crystal  symmetry  theory  formation energy per atom [eV/atom]
Ti3TaIn2  P4/mmm  r²SCAN  -0.20
Mn4Pd4BiSb3 (manganese palladium bismuth antimonide)  P-43m, cubic  HSE  -0.60